Simulation summary

compound & system & functional & remark & A_iso(¹³⁹La) [MHz] & anisotropic ¹³⁹La hyperfine coupling constant b (A∥ = a + 2b) [MHz] \\
\hline
hexagonal La2O3 & Si_La–Zr_La, charge +1, spin 1/2, about Cs symmetry, nucleus: La with 7 O at 2.40 to 2.66 Å, 4.01 Å from the atom with the most spin, mean of 2 alike & r2SCAN on HSE06 geometries & hardly checked against measurements for such a metal; this charge is never the stable one; the isotropic part lacks core polarization & 20.5 & 0.87 \\